the reaction Al(N(CH3)2)3I* → Al(N(CH3)2)2I* + N(CH3)2* on Al-terminated γ-TiAl(110) by harmonic transition-state theory on optB88-vdW//rev-vdW-DF2 (remark: the same calculation in rev-vdW-DF2 missed its lab check on barriers) -> log10 k_fwd (s⁻¹) at 200 °C 7.1, log10 k_fwd (s⁻¹) at 300 °C 8.1, log10 k_fwd (s⁻¹) at 400 °C 8.9, log10 of the reverse rate constant in s⁻¹ at 300 °C, per site at unit coverages 2.4
elementary step PF3* + * → PF2* + F* on Co(0001) by harmonic transition-state theory on rev-vdW-DF2 (remark: this method missed its lab check on barriers) -> log10 k_fwd (s⁻¹) at 200 °C 2.2, log10 k_fwd (s⁻¹) at 300 °C 4.1, log10 k_fwd (s⁻¹) at 400 °C 5.4, log10 of the reverse rate constant in s⁻¹ at 300 °C, per site at unit coverages 4.2, log10 of the reactive sticking probability at 300 °C -0.3
elementary step Al(CH3)3Cl* → Al(CH3)2Cl* + CH3* on CoAl(110) with mixed Al/Co termination by harmonic transition-state theory on rev-vdW-DF2 (remark: this method missed its lab check on barriers; no saddle, as the path falls straight to the products; further bonds break past the saddle) -> log10 k_fwd (s⁻¹) at 200 °C 7.8, log10 k_fwd (s⁻¹) at 300 °C 8.2, log10 k_fwd (s⁻¹) at 400 °C 8.5, log10 of the reverse rate constant in s⁻¹ at 300 °C, per site at unit coverages -0.7
elementary step CH3C(O)CHCHCHC* + * → CH3C(O)CHCCHC* + H* on Ru(0001) by harmonic transition-state theory on optB88-vdW//rev-vdW-DF2 (remark: the same calculation in rev-vdW-DF2 missed its lab check on barriers) -> log10 k_fwd (s⁻¹) at 200 °C 10.5, log10 k_fwd (s⁻¹) at 300 °C 11.0, log10 k_fwd (s⁻¹) at 400 °C 11.4, log10 of the reverse rate constant in s⁻¹ at 300 °C, per site at unit coverages 8.0
reaction (Cp)* → CHCHCHCHCH* on Si-terminated NiSi2(111) by harmonic transition-state theory on r2SCAN+rVV10//rev-vdW-DF2 (remark: the same calculation in rev-vdW-DF2 missed its lab check on barriers) -> log10 k_fwd (s⁻¹) at 200 °C -4.4, log10 k_fwd (s⁻¹) at 300 °C -1.5, log10 k_fwd (s⁻¹) at 400 °C 0.5, log10 of the reverse rate constant in s⁻¹ at 300 °C 1.6
reaction Ni(cyclo[C(CHCH3)CHCHCHCH])(EtCp)* → Ni(EtCp)* + cyclo[C(CHCH3)CHCHCHCH]* on Ni-terminated δ-Ni2Si(100) (axes b < a < c) by harmonic transition-state theory on optB88-vdW//rev-vdW-DF2 (remark: the same calculation in rev-vdW-DF2 missed its lab check on barriers; the saddle has no imaginary mode on a rigid slab; the barrier may be too low, as DFT didn't follow the whole path) -> log10 k_fwd (s⁻¹) at 200 °C 7.0, log10 k_fwd (s⁻¹) at 300 °C 8.0, log10 k_fwd (s⁻¹) at 400 °C 8.7, log10 of the reverse rate constant in s⁻¹ at 300 °C, per site at unit coverages 5.2
the reaction SiCl3OCH(CH3)2* → CH3CH(CH3)O* + SiCl3* on Si-terminated C54-TiSi2(111) by harmonic transition-state theory on r2SCAN+rVV10//rev-vdW-DF2 (remark: the same calculation in rev-vdW-DF2 missed its lab check on barriers; only an estimate, as no saddle converged) -> log10 k_fwd (s⁻¹) at 200 °C -4.1, log10 k_fwd (s⁻¹) at 300 °C -1.4, log10 k_fwd (s⁻¹) at 400 °C 0.5, log10 of the reverse rate constant in s⁻¹ at 300 °C, per site at unit coverages -4.2, log10 of the reactive sticking probability at 300 °C -14.1
reaction MoCp(CO)2(NO)* → MoCp(CO)(NO)* + CO* on Mo(110) precovered with 11.4 O per nm², slab cell with a surface area of 1.75 nm² by harmonic transition-state theory on rev-vdW-DF2 (remark: this method missed its lab check on clean surfaces' barriers; the layer rearranges into a higher form than its reference, and a lower one may exist; the layer has a lower arrangement that the search missed; the barrier may be too high, as the path starts above the reactants' lowest state) -> log10 k_fwd (s⁻¹) at 200 °C 0.4, log10 k_fwd (s⁻¹) at 300 °C 2.4, log10 k_fwd (s⁻¹) at 400 °C 3.9, log10 of the reverse rate constant in s⁻¹ at 300 °C, per site at unit coverages -3.8
the reaction CH3Cl* → CH3* + Cl* on Ni/Si-terminated NiSi(111) by harmonic transition-state theory on r2SCAN+rVV10//rev-vdW-DF2 (remark: the same calculation in rev-vdW-DF2 missed its lab check on barriers) -> log10 k_fwd (s⁻¹) at 200 °C 9.9, log10 k_fwd (s⁻¹) at 300 °C 10.5, log10 k_fwd (s⁻¹) at 400 °C 10.9, log10 of the reverse rate constant in s⁻¹ at 300 °C, per site at unit coverages -13.2, log10 of the reactive sticking probability at 300 °C -0.6
the reaction SiCl2CH3* → SiClCH3* + Cl* on Si-terminated tetragonal MoSi2(112) by harmonic transition-state theory on rev-vdW-DF2 (remark: this method missed its lab check on barriers; no saddle, as the path falls straight to the products) -> log10 k_fwd (s⁻¹) at 200 °C 8.3, log10 k_fwd (s⁻¹) at 300 °C 9.0, log10 k_fwd (s⁻¹) at 400 °C 9.4, log10 of the reverse rate constant in s⁻¹ at 300 °C, per site at unit coverages 6.5
cleavage of oxygen from surface-bound CH3CCHC(CH3)O, with CH3CCHCCH3 and O both staying adsorbed, on θ-CuAl2(001) terminated by aluminum by harmonic transition-state theory on RPBE//rev-vdW-DF2 -> log10 k_fwd (s⁻¹) at 200 °C 10.3, log10 k_fwd (s⁻¹) at 300 °C 10.8, log10 k_fwd (s⁻¹) at 400 °C 11.2, log10 of the reverse rate constant in s⁻¹ at 300 °C, per site at unit coverages -0.6
elementary step WOCl4* + * → WCl4* + O* on W(110) by harmonic transition-state theory on RPBE//rev-vdW-DF2 (remark: it probably has a faster way to split) -> log10 k_fwd (s⁻¹) at 200 °C 11.8, log10 k_fwd (s⁻¹) at 300 °C 11.9, log10 k_fwd (s⁻¹) at 400 °C 12.0, log10 of the reverse rate constant in s⁻¹ at 300 °C, per site at unit coverages 3.8, log10 of the reactive sticking probability at 300 °C 0.0
the reaction SiH2I* → SiH2* + I* on Cu(111) by harmonic transition-state theory on RPBE//rev-vdW-DF2 -> log10 k_fwd (s⁻¹) at 200 °C 12.5, log10 k_fwd (s⁻¹) at 300 °C 12.5, log10 k_fwd (s⁻¹) at 400 °C 12.5, log10 of the reverse rate constant in s⁻¹ at 300 °C, per site at unit coverages 12.0
splitting of cyclo[CH2CH2CHCHCH2CHCHCH] into cyclo[CH2CHCHCHCH2CHCHCH] and atomic hydrogen on silicon-terminated PtSi(011) (all species adsorbed, axes b < a < c) by harmonic transition-state theory on RPBE//rev-vdW-DF2 (remark: the surface itself rearranges) -> log10 k_fwd (s⁻¹) at 200 °C 7.2, log10 k_fwd (s⁻¹) at 300 °C 8.5, log10 k_fwd (s⁻¹) at 400 °C 9.4
NCHCHN(a) → CHCHN(a) + N(a) on NiAl(110)-Al/Ni by harmonic transition-state theory on RPBE//rev-vdW-DF2 -> log10 k_fwd (s⁻¹) at 200 °C -7.3, log10 k_fwd (s⁻¹) at 300 °C -3.8, log10 k_fwd (s⁻¹) at 400 °C -1.3, log10 of the reverse rate constant in s⁻¹ at 300 °C, per site at unit coverages 1.8
reaction Ir(EtCp)* + O* → Ir* + cyclo[C(CH2CH3)(O)CHCHCHCH]* on Ir(211) by harmonic transition-state theory on rev-vdW-DF2 (remark: this method missed its lab check on barriers; the saddle is only one stage's, and another may be higher; DFT didn't follow the whole path) -> 200 °C forward rate constant per site at unit coverages, log10(k/s⁻¹) -17.3, 300 °C forward rate constant per site at unit coverages, log10(k/s⁻¹) -12.2, 400 °C forward rate constant per site at unit coverages, log10(k/s⁻¹) -8.6, log10 of the reverse rate constant in s⁻¹ at 300 °C, per site at unit coverages -2.8
Ta(CH3O)2(NH)* → Ta(CH3OH)(CH3O)N* on the N-terminated ε-TaN(10-11) surface by harmonic transition-state theory on rev-vdW-DF2 (remark: this method missed its lab check on barriers) -> log10 k_fwd (s⁻¹) at 200 °C -5.3, log10 k_fwd (s⁻¹) at 300 °C -2.2, log10 k_fwd (s⁻¹) at 400 °C 0.0, log10 of the reverse rate constant in s⁻¹ at 300 °C 10.0
scission of surface-bound CH3C into surface-bound CH3 and a carbon adatom on Rh(111) by harmonic transition-state theory on optB88-vdW//rev-vdW-DF2 (remark: the same calculation in rev-vdW-DF2 missed its lab check on barriers) -> log10 k_fwd (s⁻¹) at 200 °C -4.5, log10 k_fwd (s⁻¹) at 300 °C -1.3, log10 k_fwd (s⁻¹) at 400 °C 0.9, log10 of the reverse rate constant in s⁻¹ at 300 °C, per site at unit coverages 6.7
splitting of cyclo[CH(CH2CH3)CH2CH2CH2CH2] into cyclo[C(CH2CH3)CH2CH2CH2CH2] and atomic hydrogen on silicon-terminated IrSi(011) (all species adsorbed, axes b < a < c) by harmonic transition-state theory on optB88-vdW//rev-vdW-DF2 (remark: the same calculation in rev-vdW-DF2 missed its lab check on barriers) -> log10 k_fwd (s⁻¹) at 200 °C -0.6, log10 k_fwd (s⁻¹) at 300 °C 1.6, log10 k_fwd (s⁻¹) at 400 °C 3.2, log10 of the reverse rate constant in s⁻¹ at 300 °C, per site at unit coverages -0.3, log10 of the reactive sticking probability at 300 °C -8.5
AlI3(a) → AlI2(a) + I(a) on RhAl(110)-Al/Rh by harmonic transition-state theory on RPBE//rev-vdW-DF2 (remark: it probably has a faster way to split; no saddle, as the path falls straight to the products) -> log10 k_fwd (s⁻¹) at 200 °C 13.0, log10 k_fwd (s⁻¹) at 300 °C 13.1, log10 k_fwd (s⁻¹) at 400 °C 13.1, log10 of the reactive sticking probability at 300 °C 0.0
*Al(Me-amd)I → *Al(Me-amd) + *I on IrAl(110) (Al/Ir termination), Me-amd: N,N'-dimethylacetamidinate by harmonic transition-state theory on rev-vdW-DF2 (remark: this method missed its lab check on barriers) -> log10 k_fwd (s⁻¹) at 200 °C 11.4, log10 k_fwd (s⁻¹) at 300 °C 11.6, log10 k_fwd (s⁻¹) at 400 °C 11.7, log10 of the reverse rate constant in s⁻¹ at 300 °C, per site at unit coverages 8.6
reaction Ti(CH3NCH2)(N(CH3)2)Cl2* → Ti(N(CH3)2)Cl2* + CH3NCH2* on Al-terminated Al3Ti(110) by harmonic transition-state theory on rev-vdW-DF2 (remark: this method missed its lab check on barriers) -> log10 k_fwd (s⁻¹) at 200 °C 9.3, log10 k_fwd (s⁻¹) at 300 °C 10.0, log10 k_fwd (s⁻¹) at 400 °C 10.5, log10 of the reverse rate constant in s⁻¹ at 300 °C, per site at unit coverages 10.4
the reaction Hf(HI)N* → HfN* + HI* on Hf/N-terminated HfN(100) by harmonic transition-state theory on optB88-vdW//rev-vdW-DF2 (remark: the same calculation in rev-vdW-DF2 missed its lab check on barriers; the program warned about an electronic state; freeing the products takes more than this barrier; the saddle is mainly another motion than the bond's breaking; a reactant or product has no intact minimum) -> log10 k_fwd (s⁻¹) at 200 °C 9.2, log10 k_fwd (s⁻¹) at 300 °C 9.7, log10 k_fwd (s⁻¹) at 400 °C 10.1
the reaction CNH2* → CNH* + H* on Co/Si-terminated CoSi(100) by harmonic transition-state theory on r2SCAN+rVV10//rev-vdW-DF2 (remark: the same calculation in rev-vdW-DF2 missed its lab check on barriers; the slab's lower magnetic state isn't used) -> log10 k_fwd (s⁻¹) at 200 °C 6.2, log10 k_fwd (s⁻¹) at 300 °C 7.5, log10 k_fwd (s⁻¹) at 400 °C 8.3, log10 of the reverse rate constant in s⁻¹ at 300 °C, per site at unit coverages 2.8